Computed values

## La5Te5S2 (C2/m, monoclinic)
r2SCAN+rVV10 results
elastic constant (C44): 18.5 GPa
elastic constant (C55): 19.7 GPa
elastic constant (C66): 40.7 GPa
elastic constant (C15): -4.4 GPa
elastic constant (C25): -1.0 GPa
elastic constant (C35): -2.6 GPa

## Rb2LiPbF6 (R-3m)
DFT-r2SCAN results
electrons per atom (filled shells, F 2p): 5.7
band centre from the valence band top (filled shells, F 2p): -3.02 eV

## ScZnSn (P63/mmc, hexagonal)
DFT-r2SCAN results
volume: 20.6 Å³/atom

## BaGaPaO5 (C2/c, monoclinic)
DFT-HSE06 results
calculated band gap: 5.29 eV

## KMn5Se8 (C2/m)
DFT-r2SCAN results
formation energy: -0.86 eV/atom

## Ti2FeCo (P4/mmm, tetragonal)
DFT-r2SCAN results
field gradient Vzz (Ti): 0.75 ×10²¹ V/m²
field gradient's asymmetry (Ti): 0.88
quadrupole coupling size (Ti): 4.49 MHz
highest NQR line (Ti): 0.883 MHz
field gradient Vzz (Fe): -0.95 ×10²¹ V/m²
field gradient's asymmetry (Fe): 0.00

## C18H16O6 (P-1, triclinic)
r2SCAN+rVV10 shifted to the HSE06 gap results
refractive index at 589 nm (at 45° from a): 1.52
refractive index at 589 nm (at 16° from b): 2.21
refractive index at 589 nm (at 44° from c): 2.29

## TlIn2CrBr6 (P21/c)
r2SCAN+U+rVV10 results
volume: 30.7 Å³/atom

## Ta8N (P42/mnm, tetragonal)
DFT-r2SCAN results
volume: 16.6 Å³/atom

## Ca3Al4Sn2 (P-62m, hexagonal)
DFT-r2SCAN results
volume: 23.8 Å³/atom

## NaMnScF6 (P42nm)
r2SCAN+U results
site moments (Mn): 4.27 μB

## ZrTa5C5 (C2/m, monoclinic)
DFT-r2SCAN results
mean Bader charge (Zr): 1.98 e
mean Bader charge (Ta): 1.62 e
mean Bader charge (C): -2.02 e

## Na3Sc3USe8 (R-3m, rhombohedral)
r2SCAN+rVV10 results
hole mass (in the ab plane): 3.9 m_e

## Sc6CoRu (I4/mmm)
DFT-r2SCAN results
electrons per atom (filled shells, Sc 3d): 1.8
band centre from the Fermi level (filled shells, Sc 3d): -1.27 eV
electrons per atom (filled shells, Co 3d): 7.9
band centre from the Fermi level (filled shells, Co 3d): -1.90 eV
electrons per atom (filled shells, Ru 4d): 7.6
band centre from the Fermi level (filled shells, Ru 4d): -2.20 eV

## LaFe (R-3m, rhombohedral)
r2SCAN+rVV10 results
log moment slope with log volume: 0.95
hydrostatic bulk modulus: 24.8 GPa

## C28H22N4O2 (P-1, triclinic)
r2SCAN+rVV10 results
electron density of states mass: 8.2 m_e
effective density of conduction states at 300 K: 5.8e+20 per cm³
distance to the next conduction band: 0.42 eV
hole mass: 4.6 m_e
hole density of states mass: 10 m_e
effective density of valence states at 300 K: 8.2e+20 per cm³

## K3Ta3O6(BO3)2 (P-62m)
DFT-r2SCAN results
hole mass (in the ab plane): 12 m_e
hole mass (along c): 2.5 m_e

## La4BiAs2Se (P2/m, monoclinic)
r2SCAN+rVV10 results
states at the Fermi level: 0.30 per eV per atom

## Li2Mn3SnO8 (Cmc21, orthorhombic), Sn-119 Moessbauer spectrometry
DFT-r2SCAN results
isomer shift against CaSnO3 or SnO2 (Sn): 0.22 mm/s
quadrupole splitting (Sn): -0.67 mm/s
field gradient Vzz (Sn): 7.97 ×10²¹ V/m²
field gradient's asymmetry (Sn): 0.31

## η-AuSn4 (Ccce, orthorhombic)
DFT-r2SCAN results
plasma frequency: 5.35 eV
rms Fermi velocity: 7.95 ×10⁵ m/s
resistivity times mean free path: 15.0 ×10⁻¹⁶ Ω m²
lowest plasma frequency: 5.22 eV
highest plasma frequency: 5.55 eV
resistivity times mean free path along best axis: 13.5 ×10⁻¹⁶ Ω m²

## Rb3NaBe2H8 (P-3m1)
r2SCAN shifted to the HSE06 gap results
refractive index at long wavelengths: 1.64
electronic permittivity: 2.68
refractive index at 589 nm: 1.67
birefringence at long wavelengths: 0.014
birefringence at 589 nm: 0.015
Abbe number: 31

## Ag2Zn4Ga (C2/m, monoclinic)
DFT-r2SCAN results
interband ε2 (0.5 eV): 52
interband ε2 (0.75 eV): 33
interband ε2 (1 eV): 30
interband ε2 (1.25 eV): 41
interband ε2 (1.5 eV): 40
interband ε2 (2 eV): 28

## AgGeTe3 (Cc)
r2SCAN+rVV10 results
hole mass (normal to the bc plane): 1.4 m_e
hole mass (along b): 1.4 m_e
hole mass (along c): 2.7 m_e

## Cs2MoBr2F4 (I4/mmm)
r2SCAN+U+rVV10 shifted to the HSE06 gap results
refractive index at long wavelengths: 1.74
electronic permittivity: 3.04
refractive index at 589 nm: 1.78
birefringence at long wavelengths: 0.164
birefringence at 589 nm: 0.200
onset of direct absorption at 1 per μm: 4.20 eV